Simulation summary

According to DFT-r2SCAN, neodymium tungsten carbide (Nd2WC2) (P42/mnm) has a shortest W–C bond length of 2.07 Å and a shortest Nd–C bond length of 2.50 Å.
At the r2SCAN+U+rVV10 level, potassium thallium vanadium chloride (K2TlVCl6) (P-1) shows a shortest V–Cl bond length of 2.38 Å, a shortest Tl–Cl bond length of 3.05 Å and a shortest K–Cl bond length of 3.11 Å.
At the DFT-r2SCAN level, BaAg3 (R-3m) shows an Ag–Ag nearest-neighbor distance of 2.80 Å and a shortest Ba–Ag bond length of 3.33 Å.
According to r2SCAN+rVV10, Y2In3PaTe6 (C2/m) has a shortest Y–Te bond length of 3.09 Å, a shortest Pa–Te bond length of 3.13 Å and a shortest In–Te bond length of 3.35 Å.
At the DFT-r2SCAN level, Pd2Cu5Au2 intermetallic (C2/m) shows a Cu–Cu nearest-neighbor distance of 2.48 Å, a shortest Pd–Cu bond length of 2.60 Å and a shortest Cu–Au bond length of 2.61 Å.
At the DFT-r2SCAN level, rubidium gallium fluoride (Rb3GaF6) (P21/c) shows a shortest Ga–F bond length of 1.90 Å and a shortest Rb–F bond length of 2.68 Å.
At the DFT-r2SCAN level, LaZn2Ga intermetallic (Amm2) shows a Zn–Zn nearest-neighbor distance of 2.49 Å, a Ga–Ga nearest-neighbor distance of 2.56 Å, a shortest La–Ga bond length of 3.09 Å and a shortest La–Zn bond length of 3.10 Å.
According to r2SCAN+rVV10, K3Pr2AcSe6 (C2/m) has a shortest Pr–Se bond length of 3.01 Å, a shortest Ac–Se bond length of 3.10 Å and a shortest K–Se bond length of 3.27 Å.